DFT-r2SCAN run on ErBiO4 (space group C2/c) (remark: 4f levels left out) finished: calculated smallest direct gap = 1.26 eV, calculated band-gap energy (incl. SOC) = 1.18 eV, calculated SOC-corrected minimum direct gap = 1.28 eV
DFT-HSE06 run on Bi2Se2S (space group R-3m) finished: calculated smallest direct gap = 0.81 eV, calculated band-gap energy (incl. SOC) = 0.13 eV, calculated SOC-corrected minimum direct gap = 0.13 eV
DFT-HSE06 run on double perovskite Ba2ZnReO6 finished: calculated smallest direct gap = 1.37 eV
DFT-HSE06 run on AgZnInTe3 (space group Cm) finished: calculated smallest direct gap = 1.02 eV, calculated band-gap energy (incl. SOC) = 0.86 eV, calculated SOC-corrected minimum direct gap = 0.86 eV
DFT-HSE06 run on monoclinic Ba3Ac2UAs6 (space group C2/m) finished: calculated smallest direct gap = 1.16 eV, calculated band-gap energy (incl. SOC) = 0.95 eV, calculated SOC-corrected minimum direct gap = 1.06 eV
DFT-HSE06 run on Sr2AlRhO6 (space group Fm-3m) finished: calculated smallest direct gap = 1.15 eV
DFT-HSE06 run on monoclinic Ba(O2)2 (space group P21/c) finished: calculated smallest direct gap = 2.34 eV
DFT-HSE06 run on monoclinic C8H8CoN4O2S2 (space group P21/c) finished: calculated smallest direct gap = 2.76 eV
DFT-HSE06 run on triclinic C6H7AuN4 (space group P-1) finished: calculated smallest direct gap = 4.76 eV, calculated band-gap energy (incl. SOC) = 4.60 eV, calculated SOC-corrected minimum direct gap = 4.69 eV
DFT-HSE06 run on triclinic C6H3B3F9K3 (space group P-1) finished: calculated smallest direct gap = 5.78 eV, calculated band-gap energy (incl. SOC) = 5.77 eV
DFT-HSE06 run on Cu4HfSe4 (space group I-42m) finished: calculated smallest direct gap = 2.44 eV, calculated band-gap energy (incl. SOC) = 2.41 eV, calculated SOC-corrected minimum direct gap = 2.41 eV
DFT-HSE06 run on triclinic C8H10N2O7S (space group P-1) finished: calculated smallest direct gap = 4.17 eV, calculated band-gap energy (incl. SOC) = 4.17 eV
DFT-HSE06 run on triclinic C8H20AlNO (space group P-1) finished: calculated smallest direct gap = 6.17 eV, calculated band-gap energy (incl. SOC) = 6.07 eV
r2SCAN+rVV10 run on monoclinic NaInSn2F8 (space group P2/m) finished: calculated smallest direct gap = 3.25 eV, calculated band-gap energy (incl. SOC) = 3.17 eV
DFT-HSE06 run on tetragonal Cs2PbIBrCl2 (space group I4mm) finished: calculated smallest direct gap = 3.18 eV, calculated band-gap energy (incl. SOC) = 2.28 eV, calculated SOC-corrected minimum direct gap = 2.28 eV
GW (G0W0@HSE06) run on tetragonal Sr3TiVO7 (space group I4mm) finished: calculated smallest direct gap = 2.67 eV, Z factor at the valence band edge = 0.75, quasi-particle pole strength at the conduction band bottom = 0.77